{"compound": "a-InGaZnO₄ (6.9 OH/nm²)", "system": "surface O atom (bonded to 3 Ga; 4.1 Å below the adsorbate-free surface's top heavy atom) beside intact adsorbed AlCl3, θ = 0.86 nm⁻²", "method": "PBEsol ΔSCF on r2SCAN+rVV10 geometries", "remark": "its lab check passed, but had no case like this; one small patch, and a learned potential made the glass; the surface is metastable, as it has a lower form; a bond of the surface opens", "O 1s core-electron binding energy (CEBE) from the adsorbate-free substrate's vacuum level on a scale anchored to one measured line [eV]": 535.65, "O 1s chemical shift referenced to the substrate's own O 1s line [eV]": 1.00}
{"compound": "clean monoclinic HfO₂(1̄11) slab", "system": "C atom (bonded to 2 O and C, and to O of the surface) of intact adsorbed acetic acid, θ = 0.76 nm⁻²", "method": "HSE06 ΔSCF on r2SCAN+rVV10 geometries", "remark": "not checked against measurements; at best metastable, as a reacted form is lower", "C 1s binding energy shift relative to C bonded to 2 O and C in gas-phase AcOH [eV]": -0.90}